| Compound | Space group | System | Theory | Remark | Result | experimental value |
|---|---|---|---|---|---|---|
| HfO8Sn3 | Cmmm, No. 65 | - | DFT (PBE) | - | lowest optical phonon at the zone centre (negative if imaginary) 99.11 cm⁻¹ | - |
| NbPtS4 | C2/m, No. 12 | at p = 1 GPa | optB88-vdW | - | volume 19.7 Å³ per atom | - |
| BaO6Ru2Sr | Amm2, No. 38 | - | DFT (PBE) | - | density of states within about 0.2 eV of the Fermi level 0.590 states/eV per atom | - |
| Al4Cu3LiO8 | C2, No. 5 | -1.5% (010) biaxial strain | DFT (PBEsol) | - | volume 11.1 Å³ per atom | - |
| IrPt3 | P4/mmm, No. 123 | +2.4% shear deformation between [100] and [001] | DFT (PBE) | - | mean distance to the nearest neighbour 2.744 Å; shortest distance from Pt to its first shell of neighbours 2.728 Å; longest distance from Pt to its first shell of neighbours 2.867 Å | - |
| Cu2MgO4Ti | C2/m, No. 12 | +3% (100) biaxial strain | DFT (PBE) | - | longest distance from O to its first shell of neighbours 2.188 Å; strain normal to the (100) plane -1.261 % | - |
| Bi2O13Pb4Sn2 | Imm2, No. 44 | - | optB88-vdW | - | formation energy -1.33 eV per atom | - |
| Na2O3S3Sb2 | R3, No. 146 | - | DFT (PBEsol) | - | calculated band gap 0.00 eV | - |
| MnO7Sn2Sr2 | P-42_1m, No. 113 | - | PBE+U | - | formation energy -2.38 eV per atom | - |
| L10 FeNi | - | - | DFT-LDA | - | net magnetic moment 1.54 μB per atom | Fe0.5Ni0.5 (alloy, Fm-3m): saturation moment per atom = 1.56 μB (single crystal, 300 K, disordered, volume magnetization) |
| Sb2SSeI2 | P21/m | - | PBE+D3(BJ) | - | formation energy -0.51 eV per atom | - |
| NaO9Sb3 | P6/mmm, No. 191 | - | PET-OMAD-S (machine-learned potential) | - | volume 14.4 Å³ per atom | - |
| Ga5N6Sc | R3, No. 146 | - | DFT-LDA | - | hole mass (harmonic mean over directions) 0.551 m_e | - |
| CrO6Se | P4mm, No. 99 | - | DFT (PBEsol) | - | density 3.459 g/cm³; mean distance to the nearest neighbour 1.680 Å; lattice constant a 4.861 Å; lattice constant c 4.611 Å; mean distance from the Se site to its 5 nearest neighbours 1.740 Å | - |
| Sr2MnSnO6 | I4/m | - | DFT (PBEsol) | doubtful | hole mass (harmonic mean over directions) 2.576 m_e | - |
| PdPtS2Se2 | - | ultrathin sheet | hybrid DFT (HSE06) | - | calculated smallest direct gap 2.319 eV | - |
| Al2SeS | - | sheet | PBEsol+D3(BJ)-ATM+SOC | - | lowest optical phonon at the zone centre (negative if imaginary) 67.57 cm⁻¹ | - |
| Cd2MgS2Se | P3m1, No. 156 | - | DFT (PBEsol) | - | shear modulus (Hill average) 16.81 GPa; Young's modulus (Hill average) 45.93 GPa; elastic constant C11 86.08 GPa; elastic constant C12 46.29 GPa; elastic constant C13 40.32 GPa | - |
| HfO6Sr2Ti | Fm-3m, No. 225 | ε_[001] = -3.6%, uniaxial | DFT (PBE) | - | density 6.360 g/cm³; mean distance to the nearest neighbour 2.130 Å; shortest distance from Ti to its first shell of neighbours 1.886 Å; longest distance from Ti to its first shell of neighbours 1.994 Å; mean transverse strain 0.819 % | - |
| CIn2O | R-3m, No. 166 | - | DFT (PBE) | - | volume 14.1 Å³ per atom | - |
| CaSeTeZn | R3m, No. 160 | - | PET-MAD-S 1.6 (machine-learned potential) | - | elastic constant C11 18.08 GPa; elastic constant C12 93.58 GPa; elastic constant C13 30.03 GPa; elastic constant C33 88.57 GPa; elastic constant C44 -27.29 GPa | - |
| Ge4MoV | P2_1/m, No. 11 | - | DFT (r2SCAN) | - | density of states within about 0.4 eV of the Fermi level 0.408 states/eV per atom | - |
| Br3I3Ru2 | Amm2, No. 38 | +1.6% (100) biaxial strain | PBE+D3(BJ) | - | density of states within about 0.2 eV of the Fermi level 0.773 states/eV per atom; energy relative to the unstrained cell 1.054 meV/atom; mean in-plane stress, positive in tension 0.481 GPa | - |
| GeSc2SeTe3 | Imm2, No. 44 | ε_[010] = +1.5%, uniaxial | DFT-LDA | - | volume 26.0 Å³ per atom | - |